1. a-HfO2 with a surface OH coverage of 6.7 per nm², reaction SiMe3(NMe2) → SiMe3* + NMe2* (with further changes of bonds; SiMe3(NMe2) = (dimethylamino)trimethylsilane), surface cell area 1.19 nm²: rev-vdW-DF2//r2SCAN+rVV10 (remark: not checked against measurements; one patch of a glass that a learned potential made; other bonds change too) ΔE, separated reactants → adsorbed products, annealed surface -1.12 eV
2. breakdown of CHCC already adsorbed on Co/Si-terminated CoSi2(110) into CH* and C2*: RPBE//rev-vdW-DF2 reaction barrier measured from the adsorbed reactant 1.61 eV
3. hydroxylated rutile SnO2(110), with 4.7 terminal OH and 4.7 bridging OH per nm², reaction O-H* + SiMe3(NMe2) → O-SiMe3* + HNMe2 (SiMe3(NMe2) = (dimethylamino)trimethylsilane), 1.29 nm² cell, gas at 10 Pa: transition-state theory on optB88-vdW//r2SCAN+rVV10 (remark: r2SCAN+rVV10 missed its lab check on sticking probabilities; a lower path may exist; a lower, reacted state exists; sensitive to the slab's thickness) log10(net TOF / s⁻¹) at 150 °C, without competing reactions -1.8, log10(net TOF / s⁻¹) at 250 °C, without competing reactions -1.9, log10(net TOF / s⁻¹) at 350 °C, without competing reactions -2.0, log10(net TOF / s⁻¹) at 450 °C, without competing reactions -2.0
4. La2Rh3Si5 (lanthanum rhodium silicide) (Ibam), relaxed using the r2SCAN functional, c the shortest axis and b the longest: DFT-r2SCAN areal ballistic conductance for transport normal to the (111) plane 0.324 ×10¹⁵ S/m²
5. the gas-phase reaction CrO2(NMe2)2 → CrO2H(NMe2) + MeN=CH2: ωB97M(2)//PBE0-D3(BJ) (remark: not checked against measurements) one-step enthalpic barrier at 298 K 206.2 kJ/mol
6. β-ZrF4(100), reaction Zr* + 4 F* + pyridine(g) → Zr vacancy + ZrF4(py)(g) (py = pyridine) at a top Zr atom (originally bonded to 6 F), 1.54 nm² cell: ωB97M-V//r2SCAN+rVV10 (remark: not checked against measurements) overall reaction energy, normalised to the number of atoms removed 2.37 eV
7. Hf interstitial inside the layer of free-standing monolayer 1T-HfS2: r2SCAN+rVV10 (remark: depends on the cell's size; a carrier spreads over the cell; the same atoms are lower as another defect; not checked against measurements) binding energy of the free neutral atom to the sheet (positive if bound) 4.52 eV
8. Mo(N(CH3)2)2N adsorbed on Mo/N-terminated β-Mo2N(001): rev-vdW-DF2 adsorbate net charge from Bader charge analysis -0.79 e, work function change upon adsorption at one adsorbate per 1.08 nm² -0.66 eV, harmonic ν_max of the adsorbate 3025 cm-1